Q: What does OFR2 give for cubic Bi3Mg4 (I-43d)?
A: The density of electronic states g(E) within roughly 0.4 eV on either side of the Fermi level is 0.505 states/eV per atom.

Task: estimate the LDA result for the Ag(Pb) defect in hexagonal Pb3Ca5 (P6_3/mcm) (1 in 12).
Answer: density of electronic states g(E) within roughly 0.4 eV on either side of the Fermi level 0.589 states/eV per atom